First-principles data

* AgCu3 (Imma), (110) surface, 7.9 Å film: optPBE-vdW density of states within about 0.2 eV of the Fermi level 0.319 states/eV per atom
* SnS2 (Fd-3m), Mo substituting for Sn, 1 in 16: mBJ net spin moment of the cell 2 μB, largest spin moment on one atom 1.634 μB
* WC-type MoN (P-6m2), Sb substituting for Mo, 5.56% Sb: LDA density of states within about 0.4 eV of the Fermi level 0.526 states/eV per atom
* Sc2N (P63mc), (11-20) surface, 8.0 Å film: PBEsol (remark: doubtful: the cells may differ in a second way, such as a distortion that only some of them made, so their differences needn't come from the stated change) surface energy 1.76 J/m²
* In6GaSb7 (P1): HSE06 calculated widest gap near the Fermi level 0.282 eV, calculated gap between filled and empty levels 0.282 eV
* CoPt2Al4 (R-3m), (0001) slab, film 20.3 angstroms in thickness: LDA (remark: doubtful: the average over energy may be far from the value at the Fermi level itself, and can even change the other way) density of states within about 0.2 eV of the Fermi level 0.168 states/eV per atom
* Y4AlS3 (Cmmm), Cd_Al, on 1 of 4 sublattice sites: PBEsol substitution energy 0.25 eV
* Ag2Zn7 (P-31m), neutral H_i, in the zinc-rich limit, using a cell of 27 atoms: LDA (remark: doubtful: it includes the strain energy of another functional's geometry) formation energy 0.44 eV
* Sr4Ca4MgAg3 (P1): r2SCAN density of states within about 0.4 eV of the Fermi level 0.848 states/eV per atom
* Ti3TaMo8 (Immm), (001) slab, film 9.5 angstroms in thickness: PBEsol calculated band gap 0.00 eV
* beta-USi2, (11-20) slab, film 4.0 angstroms in thickness: PBEsol net magnetic moment 0.65 μB per atom
* SrRh2Bi2 (P21/m), (010) slab, film 9.5 angstroms in thickness: PBEsol (remark: doubtful: the cells may differ in a second way, such as a distortion that only some of them made, so their differences needn't come from the stated change) surface energy 0.76 J/m²
* ZrInSn2 (P4/mmm): MACE-MPA-0 (machine-learned potential) shear modulus (Hill average) 25.84 GPa, Young's modulus (Hill average) 69.50 GPa, elastic constant C11 99.69 GPa, elastic constant C12 66.59 GPa, elastic constant C13 40.48 GPa, elastic constant C33 187.4 GPa
* Mg4Pt2Ga3, thin film exposing the (100) face, film thickness ~14 Å, plane indexed on the ordered lattice, Li replacing the outermost Mg atoms: SCAN+rVV10 work function 3.15 eV
* IrZn15 (P-6m2), Cd_Zn (site 1 of 5), on 1 of 45 sublattice sites: PBEsol substitution energy 0.49 eV
* V7Ni (I4/mmm), Cu_Ni, on 1 of 4 sublattice sites: r2SCAN substitution energy 0.83 eV
* Ni3O4 (Cmmm): PBEsol+DMFT (remark: not the ground state) largest lasting moment of a d shell in the paramagnet 1.827 μB, largest instantaneous moment of a d shell 1.879 μB
* Hf3ZrS2Se6, neutral v_Hf (site 3 of 3) in a sheet, 36-site supercell, all Δμ = 0 relative to the elemental phases: r2SCAN formation energy 6.89 eV
* Ag2ZnF5 (Cmcm), (110) slab, film 8.0 angstroms in thickness: r2SCAN electron affinity 6.84 eV
* HfRhPdSn (F-43m), neutral v_Pd, 32-site supercell, all Δμ = 0 relative to the elemental phases: HSE06 (remark: doubtful: it includes the strain energy of another functional's geometry) formation energy 1.05 eV
* Sn3Ge9Si2 (P1), neutral Ge vacancy (site 2 of 9), 28-atom cell, from the pure elements: BEEF-vdW (remark: doubtful: it includes the strain energy of another functional's geometry) formation energy 1.25 eV
* CoPd2Al3 (P4/mmm), Ru_Co, on 1 of 4 sublattice sites: SevenNet-l3i5 (machine-learned potential) substitution energy -0.30 eV
* Be2CdZn2Se5 (R3m), neutral Be_i, 40-site supercell, all Δμ = 0 relative to the elemental phases: PBEsol formation energy 2.08 eV
* Ca2VO4 (Pbam): HSEsol calculated band gap 3.04 eV
* MnAu3 (I4/mmm), (100) slab, film 6.0 angstroms in thickness: BEEF-vdW work function 4.99 eV
* BeTl2SiTe4 (I-42m): HSE06 formation energy -0.31 eV per atom
* Mg2Cd3S5 (R-3m), (11-20) slab, film 3.8 angstroms in thickness: PBEsol+D3(BJ) (remark: doubtful: it includes the strain energy of another functional's geometry) surface energy 0.95 J/m²
* Ag2InSe2S (Cc), Cd substituting for In, 1 in 6: PBEsol density of states within about 0.4 eV of the Fermi level 0.528 states/eV per atom
* Al7P5Sb2 (Cm), Pb substituting for Al (site 1 of 7), 1 in 21: LDA (remark: doubtful) net spin moment of the cell 0.347 μB, largest spin moment on one atom 0.036 μB
* CdHg2STe2 (Cmc21), (100) slab, film 13.3 angstroms in thickness: HSE06 mean distance to the nearest neighbour 2.642 Å, distance between the film's outermost nuclei 11.50 Å, shortest distance between two atoms 2.553 Å
* Ru2SiGe (P21): HSE06 volume 13.5 Å³ per atom
* Mn5Co (Cmmm), (100) slab, film 3.5 angstroms in thickness: HSE06 net magnetic moment 3.74 μB per atom